| compound | space group | case | method | result | observed |
|---|---|---|---|---|---|
| Si2CGe | Pmc21 | (110) surface, 9.0 Å film | PBE | IP 4.94 eV | - |
| (0001)-oriented hcp metallic lead surface | - | 17.9 Å thick layer | PBE | E_vac − E_F 3.77 eV | Pb (Fm-3m): work function = 4 eV (approximate value) |
| Hf4CN3 | Cmmm | neutral N vacancy (site 2 of 2), 32-atom cell | PBE | density of states within about 0.4 eV of the Fermi energy 0.281 states/eV per atom | - |
| Al1 As1 Ga1 Sb1 | R3m, rhombohedral | Se dopant on an As site (SeAs), at a (0001) biaxial strain of +2% (ordered structure's axes), site fraction 1/7 | PW91 | theoretical energy gap between occupied and unoccupied states 0.000 eV | - |
| Ba1 F4 Sr1 | Pmn21, orthorhombic | neutral F vacancy (VF) (next to 1 Ba and 2 Sr), calculated in a cell of 24 atoms | PBE | total magnetization of the cell 1 Bohr magnetons; largest atomic spin magnetic moment 0.026 Bohr magnetons | - |
| Co1 Cu1 Ni1 | P3m1, trigonal | neutral Co antisite on the Cu site (CoCu), calculated in a cell of 27 atoms | LDA | density of states within about 0.4 eV of the Fermi energy 1.142 states/eV per atom; spin polarization P close to the Fermi level -56.36 %; total magnetization of the cell 19.85 Bohr magnetons; largest atomic spin magnetic moment 1.494 Bohr magnetons | - |
| (111)-oriented Ru3 Sb1 surface | Pm-3m, cubic | 4.5 Å thick layer | r2SCAN | theoretical energy gap 0.00 eV | - |
| Cd2 Ga1 P4 Ta1 | Pmm2, orthorhombic | - | r2SCAN+rVV10 | theoretical widest band gap in the vicinity of the Fermi level 0.319 eV; theoretical energy gap between occupied and unoccupied states 0.319 eV | - |
| TiAl2 | Cmmm | Ta substituting for Ti, 1 in 12 | PET-MAD-S 1.6 (machine-learned potential) | energy of substitution 0.47 eV | - |
| (100)-oriented Ge1 Si2 surface | C2/m, monoclinic | 11.7 Å layer with hydrogen surface passivation | PBEsol | centre-to-centre vertical distance between the film's highest and lowest atoms other than hydrogen 9.678 Å; smallest separation between two non-hydrogen atoms 2.345 Å | - |
| aluminum antimonide (AlSb) | - | slab cut parallel to the (110) plane, ~8 Å thick, outermost Sb replaced by P | HSE06 | E_vac − E_F 5.22 eV | - |
| Ni2GeSi | Pmn21 | (010) surface, 5.4 Å film | PBE | E_surf 1.60 J m-2 | - |
| WMoS4 | Cm | sheet, 2 layers | PBE+D3(BJ) | cleavage energy E_cl 0.56 J m-2 | - |
| (100)-oriented theta-aluminum oxide surface | - | 22.7 Å thick layer | rigid-ion Morse (force field) | E_surf 1.73 J m-2 | Al2O3 (phase not stated): mean surface energy = 0.905 J/m² (face) |
| Lu3ScAu4Sn4 | P-43m | - | r2SCAN+rVV10 | mean atomic volume 23.3 Å^3/atom | - |
| Li2Mg | Cmcm | (100) surface, 12.2 Å film | PBE+D3(BJ) | E_vac − E_F 3.61 eV | - |